DFT results

At the r²SCAN level, an As atom occupying an O lattice site (AsO) in alpha-alumina (space group No. 167) (neutral charge state with 1 unpaired electron) shows an arsenic–aluminum distance for the 2 closest aluminum neighbors of 2.14 Å, a harmonic arsenic–aluminum stretch constant for the 2 closest aluminum atoms of 19.8 eV/Å², a d(As–Al) for the 3rd–4th nearest Al atoms of 2.27 Å and a radial force constant per pair for the 3rd to 4th shortest As–Al distances of 11.0 eV/Å².